Simulation summary

Crystal & Space group & System & Functional & Result \\
\hline
Ir$_{13}$Mn$_{4}$Nd$_{2}$ & R3m & - & r²SCAN & mass per unit volume 16.50 g/cm³; ΔE vs. competing phases 96 meV atom⁻¹; density of states at the Fermi level 0.88 per eV per atom \\
CdY$_{2}$ & I4/mmm & - & r2SCAN+rVV10 & largest atom-resolved magnetic moment 0.31 μ_B; μ_0M_s 0.00 T; Fermi-level spin polarization magnitude 0.00 %; energy change from FM to the most stable non-FM ordering -9 meV per magnetic atom \\
Ga4V2O9 & C2/m & - & r2SCAN+U & largest atom-resolved magnetic moment 1.52 μ_B; μ_0M_s 0.00 T; energy change from FM to the most stable non-FM ordering -12 meV per magnetic atom \\
Al$_{4}$CoCu$_{3}$ & P4/mmm & (104) face & r²SCAN & specific surface energy 1.32 J/m² \\